First-principles data

monoclinic HfO2 (P21/c), Mg on Hf's site next to N on O's site, charge 0, spin 1/2, on the O site with 3 Hf at a mean 2.08 Å, about C1 symmetry, nucleus: N with 1 O at 1.37 Å, 2 Hf at 2.21 to 2.24 Å and 1 Mg at 2.37 Å, part of the defect and with the most spin
functional: DD-PBE0 on HSE06 geometries
¹⁴N isotropic hyperfine coupling constant: 28.9 MHz
axial part b of the ¹⁴N hyperfine interaction (A∥ = a_iso + 2b): 36.5 MHz
¹⁴N nuclear quadrupole coupling constant: -6.66 MHz
∫(ρ↑ − ρ↓) dV over the atom's Voronoi cell: 0.703 electrons

ordered Hf₀.₅Zr₀.₅O₂ (No. 7), N–Sr complex (N_O–Sr_Hf), polar orthorhombic phase, Hf and Zr in alternate (001) planes, charge 0, spin 1/2, on the O site with 2 Hf and 1 Zr at a mean 2.11 Å, about C1 symmetry, nucleus: N with 1 O at 1.38 Å, 1 Hf at 2.17 Å, 1 Zr at 2.19 Å and 1 Sr at 2.70 Å, part of the defect and with the most spin
functional: HSE06
¹⁴N isotropic hyperfine coupling constant: 28.2 MHz
axial part b of the ¹⁴N hyperfine interaction (A∥ = a_iso + 2b): 39.3 MHz
¹⁴N nuclear quadrupole coupling constant: -6.63 MHz
quadrupolar asymmetry parameter ηQ: 0.60
∫(ρ↑ − ρ↓) dV over the atom's Voronoi cell: 0.748 electrons
integrated s spin density inside the atomic PAW sphere: 0.019 electrons

Si2N2O (Cmc21), Bi on Si's site, charge 0, spin 1/2, about C1 symmetry, nucleus: N with 2 Si at 1.68 Å and 1 Bi at 2.11 Å, 3.95 Å from the atom with the most spin
functional: HSE06
¹⁴N isotropic hyperfine coupling constant: 43.2 MHz
axial part b of the ¹⁴N hyperfine interaction (A∥ = a_iso + 2b): 12.5 MHz
¹⁴N nuclear quadrupole coupling constant: -2.57 MHz
quadrupolar asymmetry parameter ηQ: 0.73
∫(ρ↑ − ρ↓) dV over the atom's Voronoi cell: 0.230 electrons
integrated s spin density inside the atomic PAW sphere: 0.017 electrons

gallium nitride (GaN), Ru on the Ga site, charge -1, spin 2, about Cs symmetry, nucleus: N with 3 Ga at 1.90 Å and 1 Ru at 2.15 Å, 2.15 Å from the atom with the most spin, mean of 2 alike
functional: DD-PBE0 on HSE06 geometries
remark: the ground state is unsure
¹⁴N isotropic hyperfine coupling constant: 4.72 MHz
axial part b of the ¹⁴N hyperfine interaction (A∥ = a_iso + 2b): 0.80 MHz
¹⁴N nuclear quadrupole coupling constant: -0.90 MHz
∫(ρ↑ − ρ↓) dV over the atom's Voronoi cell: 0.165 electrons